1. KFeS₃ (R3̄m): r2SCAN-L computed bandgap energy 0.00 eV
2. Ba₄MnNi₃As₄N₂ (P1): MACE-MPA-0 (machine-learned potential) (remark: doubtful: the cell and its end members may not have kept one structure) Ba₂Ni₂As₂N–Ba₂Mn₂As₂N mixing energy (C2/m endmembers as reference) -30.90 meV per atom
3. MnAlB (C2/m), (010) face, film thickness 8.7 Å: DFT-LDA N(E) within ~0.2 eV of E_F 0.537 states/eV per atom, spin polarization near E_F -28.78 %, maximum local spin moment 2.775 μB
4. Rb₂SeF₄Br₂ (I4/mmm), neutral missing selenium atom (v_Se), relative to the pure elements, supercell of 36 atoms: DFT (PBEsol) defect formation energy 3.40 eV
5. Ti3Pt2NiSi3 (Imm2), (010) surface, 12.2 Å film: r2SCAN meta-GGA computed bandgap energy 0.34 eV
6. Co₂Pd₃Si₁₀ (Immm): PET-OMat-S (machine-learned potential) highest Γ-point phonon frequency of the simulation cell 369.1 cm⁻¹
7. Y₃C₂ (R3̄m): DFT (PBEsol) N(E) within ~0.2 eV of E_F 0.369 states/eV per atom, elastic stiffness constant C11 163.4 GPa, elastic stiffness constant C12 45.35 GPa, elastic stiffness constant C13 12.01 GPa, elastic stiffness constant C33 82.98 GPa, elastic stiffness constant C44 -0.09 GPa
8. Ir3CuAl3 (Cm): MACE-MPA-0 (machine-learned potential) V/N 14.2 Å3/atom